1. MoCoGa in F-43m: DFT (r2SCAN) bulk modulus K 202 GPa